Simulation summary

With optB88-vdW, we obtain for a 2D form of 2H-tungsten ditelluride (space group P6₃/mmc) (2 layers thick) an electron affinity of 3.89 eV.

With HSE06@PBE, we obtain for a 2D form of ordered AlSe₀.₅S₀.₅ (space group P3m1) (2 layers thick) an electron affinity of 3.78 eV.

Calculations on a neutral Ni vacancy in a sheet of NiO2 (under -1.5% of biaxial strain in its plane, 36-atom cell) with PBEsol+U yield an electron affinity of 8.09 eV.

With HSE06@PBE, we obtain for the (110) surface of BaSrO2 (space group P4/mmm) (8.2 Å film) an electron affinity of 1.06 eV.

Calculations on a 2D form of SnPtS₄ (space group C2/m) (1-layer-thick film) with r2SCAN+rVV10 yield an electron affinity of 4.96 eV.

Calculations on a (110)-oriented surface of zinc-blende aluminum phosphide (7.8 Å slab) with TPSS yield an electron affinity of 4.30 eV.

Calculations on a 2D form of InGaSeTe (space group R3m) (2 layers thick) with SCAN (remark: doubtful) yield an electron affinity of 4.90 eV.

With r2SCAN+D3(BJ), we obtain for the (010) surface of SiSn (space group Amm2) (15.0 Å film, hydrogen-capped) an electron affinity of 4.09 eV.